crystal & symmetry & method & states at Fermi level [per eV per atom] & unenhanced Sommerfeld coefficient [mJ/(mol K²)] \\
\hline
AlCr$_2$B$_2$ & Cmmm & r²SCAN & 0.13 & 1.55 \\